When CP2Pu2Ru2 [C2/m, no. 12] is calculated with DFT-r2SCAN, the free-carrier plasma frequency is 1.75 eV, the RMS Fermi velocity is 1.75 ×10⁵ m/s, the resistivity–mean free path product (ρλ) is 31.0 ×10⁻¹⁶ Ω m², the ωp,min is 1.32 eV, the highest plasma frequency ωp in any direction is 2.31 eV and the electrical resistivity times electron mean free path (ρ·λ) for transport along the best axis is 18.7 ×10⁻¹⁶ Ω m².

When Ir3La2MgSn4 [P-4m2, no. 115] is calculated with DFT-r2SCAN, the free-carrier plasma frequency is 3.69 eV, the RMS Fermi velocity is 4.46 ×10⁵ m/s, the resistivity–mean free path product (ρλ) is 17.2 ×10⁻¹⁶ Ω m², the ωp,min is 1.85 eV, the highest plasma frequency ωp in any direction is 4.32 eV and the electrical resistivity times electron mean free path (ρ·λ) for transport along the best axis is 12.8 ×10⁻¹⁶ Ω m².

We ran r²SCAN+rVV10 on Na2Po5 [C2/m, no. 12] and found that its free-carrier plasma frequency is 3.70 eV, its RMS Fermi velocity is 6.57 ×10⁵ m/s, its resistivity–mean free path product (ρλ) is 27.3 ×10⁻¹⁶ Ω m², its ωp,min is 1.73 eV, its highest plasma frequency ωp in any direction is 5.68 eV and its electrical resistivity times electron mean free path (ρ·λ) for transport along the best axis is 13.4 ×10⁻¹⁶ Ω m².

We ran DFT-r2SCAN on Cu2RhSn [P4/mmm, no. 123] and found that its free-carrier plasma frequency is 6.01 eV, its RMS Fermi velocity is 5.76 ×10⁵ m/s, its resistivity–mean free path product (ρλ) is 9.74 ×10⁻¹⁶ Ω m², its ωp,min is 4.49 eV, its highest plasma frequency ωp in any direction is 6.64 eV and its electrical resistivity times electron mean free path (ρ·λ) for transport along the best axis is 8.65 ×10⁻¹⁶ Ω m².

We ran DFT-r2SCAN on Ba2CuS5Ta [Cmc2_1, no. 36] and found that its free-carrier plasma frequency is 0.55 eV, its RMS Fermi velocity is 1.73 ×10⁵ m/s, its resistivity–mean free path product (ρλ) is 302 ×10⁻¹⁶ Ω m², its ωp,min is 0.32 eV, its highest plasma frequency ωp in any direction is 0.82 eV and its electrical resistivity times electron mean free path (ρ·λ) for transport along the best axis is 156 ×10⁻¹⁶ Ω m².

When S8Sc5Zn [F-43m, no. 216] is calculated with DFT-r2SCAN, the free-carrier plasma frequency is 2.05 eV, the RMS Fermi velocity is 3.41 ×10⁵ m/s and the resistivity–mean free path product (ρλ) is 40.2 ×10⁻¹⁶ Ω m².

When Hf2Ni3Si4 [Cmce] is calculated with DFT-r2SCAN, the free-carrier plasma frequency is 3.15 eV, the RMS Fermi velocity is 3.87 ×10⁵ m/s, the resistivity–mean free path product (ρλ) is 20.4 ×10⁻¹⁶ Ω m², the ωp,min is 2.27 eV, the highest plasma frequency ωp in any direction is 3.71 eV and the electrical resistivity times electron mean free path (ρ·λ) for transport along the best axis is 14.5 ×10⁻¹⁶ Ω m².

When Hf3Zr2Rh2 [C2/m] is calculated with DFT-r2SCAN, the free-carrier plasma frequency is 2.94 eV, the RMS Fermi velocity is 2.67 ×10⁵ m/s, the resistivity–mean free path product (ρλ) is 16.9 ×10⁻¹⁶ Ω m², the ωp,min is 2.37 eV, the highest plasma frequency ωp in any direction is 3.68 eV and the electrical resistivity times electron mean free path (ρ·λ) for transport along the best axis is 11.4 ×10⁻¹⁶ Ω m².

We ran DFT-r2SCAN on Ga2In2Mg7 [C2/m, no. 12] and found that its free-carrier plasma frequency is 5.27 eV, its RMS Fermi velocity is 8.18 ×10⁵ m/s, its resistivity–mean free path product (ρλ) is 15.5 ×10⁻¹⁶ Ω m², its ωp,min is 4.75 eV, its highest plasma frequency ωp in any direction is 5.75 eV and its electrical resistivity times electron mean free path (ρ·λ) for transport along the best axis is 13.5 ×10⁻¹⁶ Ω m².

We ran r²SCAN+rVV10 on IrSe6Ta2 [C2/m, no. 12] and found that its free-carrier plasma frequency is 2.12 eV, its RMS Fermi velocity is 4.72 ×10⁵ m/s, its resistivity–mean free path product (ρλ) is 53.4 ×10⁻¹⁶ Ω m², its ωp,min is 0.47 eV, its highest plasma frequency ωp in any direction is 3.58 eV and its electrical resistivity times electron mean free path (ρ·λ) for transport along the best axis is 18.9 ×10⁻¹⁶ Ω m².

When Ag4GeSn3Sr2 [P-4m2, no. 115] is calculated with DFT-r2SCAN, the free-carrier plasma frequency is 5.04 eV, the RMS Fermi velocity is 7.70 ×10⁵ m/s, the resistivity–mean free path product (ρλ) is 15.4 ×10⁻¹⁶ Ω m², the ωp,min is 4.33 eV, the highest plasma frequency ωp in any direction is 5.37 eV and the electrical resistivity times electron mean free path (ρ·λ) for transport along the best axis is 13.5 ×10⁻¹⁶ Ω m².

When CaGaGe [Imm2, no. 44] is calculated with DFT-r2SCAN, the free-carrier plasma frequency is 3.03 eV, the RMS Fermi velocity is 5.56 ×10⁵ m/s, the resistivity–mean free path product (ρλ) is 32.2 ×10⁻¹⁶ Ω m², the ωp,min is 2.17 eV, the highest plasma frequency ωp in any direction is 3.56 eV and the electrical resistivity times electron mean free path (ρ·λ) for transport along the best axis is 25.0 ×10⁻¹⁶ Ω m².